## Sc2RuFeO6 (R3)
SevenNet-0 (machine-learned potential) results
softest optical mode frequency at q = 0 (negative if unstable): 140.5 cm-1

## MgCdNF (#156)
hybrid DFT (HSE06) results
calculated E_g: 0.24 eV

## intermetallic Ti3Pt2CuAl6 (#44), +1% biaxial strain in the (010) plane
DFT (LDA) results
maximum distance from Pt to its first-shell neighbors: 2.886 Å
out-of-plane strain normal to (010): -0.921 %

## RbNaHI (#99)
DFT (LDA) results
hole conductivity effective mass (directional harmonic mean): 1.816 m_0

## Ti3PtSi4 (titanium platinum silicide) (#6)
DFT (PBE) results
density of states within about 0.2 eV of the Fermi energy: 0.618 states/eV per atom

## Ba2ZrPbO6 (barium zirconium lead oxide) (#123), +1.2% biaxial strain in the (001) plane
SevenNet-l3i5 (machine-learned potential) results
remark: without LO-TO splitting
top zone-centre optical mode: 653 cm-1

## intermetallic MnFe2 (#164), -3% biaxial strain in the (0001) plane, other dimensions held
DFT (PBEsol) results
magnetic moment per atom: 1.58 μB per atom

## intermetallic VFeNi6 (#65)
SevenNet-0 (machine-learned potential) results
remark: without LO-TO splitting
top zone-centre optical mode: 282 cm-1

## Mg2ScGa3O8 (magnesium scandium gallium oxide) (#8), +0.75% biaxial strain in the (001) plane
MACE-MPA-0+D3(BJ) (machine-learned potential) results
average volume per atom: 11.1 Å3/atom

## intermetallic Ca3In (#225)
SCAN results
density of states within about 0.2 eV of the Fermi energy: 0.685 states/eV per atom
mean magnitude of the group velocity on the Fermi surface: 4.273 10⁵ m/s

## GeSe, sheet, +0.75% biaxial strain in its plane
WC results
CBM effective mass: 0.21 m_0

## chalcopyrite zinc germanium arsenide, -3% uniaxial strain along [001]
BLYP results
total energy per atom referenced to zero strain: 4.268 meV per atom
uniaxial stress (+ tensile, − compressive): -1.758 GPa

## PtNiTe2 (R3m), +1% biaxial strain in the (0001) plane
PBE+D3(BJ) results
out-of-plane strain normal to (0001): -1.299 %

## Ge2InGaTe5 (#156)
rev-vdW-DF2 results
density of states within about 0.2 eV of the Fermi energy: 0.340 states/eV per atom

## intermetallic Co2AgCu2 (#166), -1.2% biaxial strain in the (0001) plane
PET-OMat-S (machine-learned potential) results
average volume per atom: 12.6 Å3/atom

## YScAl2N4 (yttrium scandium aluminum nitride) (#10), -1% biaxial strain in the (001) plane
optB88-vdW results
average volume per atom: 10.6 Å3/atom

## intermetallic W2IrPt (#25), -0.75% biaxial strain in the (100) plane
PET-MAD-S 1.6 (machine-learned potential) results
total energy per atom referenced to zero strain: 3.016 meV per atom
half-trace of the in-plane stress tensor (compression negative): -4.403 GPa

## intermetallic La2Ag3Cu3Al4 (#38)
PET-OMAD-S (machine-learned potential) results
average volume per atom: 18.0 Å3/atom

## α-alane (aluminium hydride), +2% uniaxial strain along [0001], other dimensions held
DFT (PBE) results
mean nearest-neighbour distance: 1.729 Å
shortest Al nearest-neighbour distance: 1.729 Å
maximum distance from Al to its first-shell neighbors: 1.729 Å

## CdZnTe2 (P-4m2), +1.6% uniaxial strain along [001]
DFT (PBE) results
average volume per atom: 32.9 Å3/atom

## La2GeSiO7 (#8)
DFT (PBEsol) results
formation energy per atom: -2.91 eV per atom

## Li2AgBi (Fm-3m)
PET-OMAD-S (machine-learned potential) results
formation energy per atom: -0.35 eV per atom

## ScBN2 (#123)
PET-OMAD-S (machine-learned potential) results
remark: without LO-TO splitting
top zone-centre optical mode: 745 cm-1

## B2 nickel monoaluminide, +2% uniaxial strain along [111]
EAM (force field) results
remark: without LO-TO splitting
top zone-centre optical mode: 276 cm-1